| Formula | Space group | Method | Result |
|---|---|---|---|
| ULi3O3N | #71 | r²SCAN | E_form -2.35 eV atom⁻¹ |
| InZnAsTe | #160 | r2SCAN+rVV10 | calculated VBM–CBM gap 0.66 eV |
| Zr2WO6 | P42/nmc | r2SCAN+U | bulk modulus 221 GPa |
| chalcopyrite magnesium silicon arsenide | #122 | r²SCAN | volumetric mass density 3.59 g/cc; E_hull (compound itself excluded from the hull) -21 meV per atom; cohesion energy 3.45 eV atom⁻¹ |